Task: estimate the r²SCAN result for Ba2VO2F5 in P-1.
Answer: first-order pressure coefficient of the electronic gap 15.3 meV/GPa, calculated hydrostatic deformation potential of the gap (dE_g/dlnV) -0.65 eV, calculated hydrostatic deformation potential of the lowest direct gap (dE/d ln V) -0.66 eV and bulk modulus (K) 42.3 GPa

Q: What does r2SCAN+U give for the nickel rhodium fluoride NiRhF6 in R-3?
A: The elastic stiffness C15 is -2.1 GPa.